Simulation summary

At the r2SCAN meta-GGA level, LiTaO3 [R3c] (LiNbO3-type structure, in shear on (11-20) along [1-100], other stresses relaxed) (remark: past the first instability in r2SCAN) shows a separation of the tantalum–oxygen neighbours most extended by the load when sheared to 17.5% strain of 2.470 Å, a separation of the tantalum–oxygen neighbours most extended by the load when sheared to 18.4% strain of 2.532 Å, a separation of the tantalum–oxygen neighbours most extended by the load when sheared to 19.2% strain of 2.614 Å and a separation of the tantalum–oxygen neighbours most extended by the load when sheared to 21% strain of 3.015 Å.